DFT results

Crystal, Space group, Case, Functional, Remark, Result
one Cd atom on free-standing monolayer 1H-WSe2 with a vacancy of one W and all its six Se neighbours, -, -, RPBE on r2SCAN+rVV10 geometries, the same calculation in r2SCAN+rVV10 missed its lab check; the empty opening is metastable, "binding energy (at its deepest site, against the free atom, positive if bound) 2.57 eV; energy relative to an adatom on the pristine sheet (at its deepest site) -2.72 eV"
one S atom on free-standing pristine monolayer 1H-MoS2, -, -, HSE06-D3(BJ) on r2SCAN+rVV10 geometries, barely checked against measurements, "binding energy (at its deepest site, against the free atom, positive if bound) 2.08 eV"
Rh, Fm3̄m, "pair of substitutional aluminum (replacing rhodium) and interstitial hydrogen atoms, 108-site supercell, 2.12 Å apart, sharing 4 host neighbours, H beside 5 Rh", DFT (r2SCAN), not checked against measurements, binding energy (positive if they attract) -0.119 eV
Al, Fm3̄m, "pair of substitutional molybdenum (replacing aluminum) and interstitial hydrogen atoms, 108-site supercell, 3.40 Å apart, sharing 2 host neighbours, H beside 4 Al", PBEsol on rescaled r2SCAN geometries, not checked against measurements, binding energy (positive if they attract) 0.079 eV
one Ga atom on free-standing pristine monolayer 1T-PtS2, -, -, HSE06+rVV10 on r2SCAN+rVV10 geometries, "the same calculation in r2SCAN+rVV10 missed its lab check; at its deepest site the atom has taken the place of one Pt, which it pushed off", "binding energy (at its deepest site, against the free atom, positive if bound) 2.88 eV"
RuAl, Pm3̄m, "interstitial H paired with interstitial O, CsCl type structure, 108-site supercell, 2.99 Å apart, sharing no host neighbours, H beside 2 Ru and 2 Al, O beside 2 Al and 2 Ru", DFT (r2SCAN), not checked against measurements, binding energy (positive if they attract) -0.030 eV
CuAl₂, I4/mcm, "pair of substitutional ruthenium (replacing copper) and interstitial nitrogen atoms, θ phase structure, 96-site supercell, 5.71 Å apart, sharing no host neighbours, N beside 4 Al", DFT (r2SCAN), not checked against measurements; may not be converged with the k-mesh, binding energy (positive if they attract) -0.011 eV
one F atom on a free-standing trigonal-prismatic (1H) WS₂ monolayer with one missing S in each face at the closest possible spacing, -, -, RPBE-D3(0) on r2SCAN+rVV10 geometries, barely checked against measurements, "binding energy (at its deepest site, against the free atom, positive if bound) 3.66 eV; energy relative to ½ F2 (at its deepest site) -2.69 eV; energy relative to an adatom on the pristine sheet (at its deepest site) -2.26 eV"
Ru, P6₃/mmc, "interstitial C paired with interstitial H, 96-site supercell, 4.26 Å apart, sharing no host neighbours, C beside 6 Ru, H beside 6 Ru", RPBE on rescaled r2SCAN geometries, not checked against measurements, binding energy (positive if they attract) 0.015 eV
Mo, Im3̄m, "pair of substitutional silicon (replacing molybdenum) and interstitial oxygen atoms, 108-site supercell, 3.30 Å apart, sharing 2 host neighbours, O beside 4 Mo", DFT (r2SCAN), "not checked against measurements; the interaction reaches far, so further shells and periodic images may matter", binding energy (positive if they attract) 0.120 eV
one Cl atom on free-standing monolayer h-BN with a four-atom hole (one N and its three neighbours) whose 6 rim atoms are replaced by O, -, -, r2SCAN+rVV10, barely checked against measurements; a site away from the opening is lower, "binding energy (at its deepest site, against the free atom, positive if bound) 0.35 eV; energy relative to ½ Cl2 (at its deepest site) 0.94 eV; energy relative to an adatom on the pristine sheet (at its deepest site) 0.29 eV"
Nb, Im3̄m, "pair of substitutional tantalum (replacing niobium) and interstitial oxygen atoms, 108-site supercell, 3.69 Å apart, sharing 2 host neighbours, O beside 6 Nb", DFT (r2SCAN), not checked against measurements, binding energy (positive if they attract) 0.003 eV